Calculated properties

Calculations on LiIr2Al (Fm-3m, no. 225) with PBE yield a net moment of 0.0 μB/atom. Calculations on Cs2Tl2Bi (I4/m, no. 87) with PBE yield a net moment of 0.0 μB/atom. Calculations on CrZr(BO3)2 (P-1, no. 2) with r2SCAN+U yield a net moment of 0.0 μB/atom. Calculations on Cr2TiO4 (Fd-3m, no. 227) with r2SCAN+U yield a net moment of 1.1 μB/atom.